{"compound": "W2CoNi", "space_group": "C2/m", "system": "(010) facet, 6.9 Å thick film", "method": "DFT (PBEsol)", "remark": "doubtful", "surface energy σ [J/m^2]": 2.9}
{"compound": "FrTlCl3", "space_group": "Fm-3m", "method": "optB88-vdW", "calculated widest DOS gap near the Fermi level EF [eV]": 1.403, "calculated ε(lowest unoccupied) − ε(highest occupied) [eV]": 0.994}
{"compound": "MgHg4STeSe3", "space_group": "Pm", "method": "r2SCAN meta-GGA", "E_f [eV atom⁻¹]": -0.4}
{"compound": "layered perovskite Sr2RuO4", "space_group": "I4/mmm", "system": "P substituting for O (next to 1 Ru), 1 in 20", "method": "HSE06 hybrid DFT", "substitution energy [eV]": 5.2}
{"compound": "TiRu2Si", "space_group": "Fm-3m", "method": "optB86b-vdW", "DOS within ~0.4 eV of EF [states/eV per atom]": 0.068}
{"compound": "PdTeI", "space_group": "P42/mmc", "method": "PBEsol+DMFT", "maximum dynamically screened moment of a d shell in the paramagnetic state [μ_B]": 0.018, "largest instantaneous d-shell moment m_inst [μ_B]": 0.763}
{"compound": "Y2Cu2O5", "space_group": "C2/m", "system": "(100) surface, 11.5 Å film", "method": "DFT (PBEsol)", "DOS within ~0.2 eV of EF [states/eV per atom]": 0.311}
{"compound": "Sc4PtNi3", "space_group": "R-3m", "system": "(11-20) facet, 11.2 Å thick film", "method": "HSE06 hybrid DFT", "work function φ [eV]": 3.5}